Calculated properties

At the r²SCAN level, HfTa3Co2 (Fmm2) shows an energy width ΔE of the hyperbolic window of 0.00 eV and a mean ε2 over 800–2500 nm (interband only, no Drude term) of 59. At the r2SCAN+rVV10 level, CsTlBeBr4 (P21/m) shows a shortest Be–Br distance of 2.18 Å, a shortest Tl–Br distance of 3.27 Å and a shortest Cs–Br distance of 3.58 Å.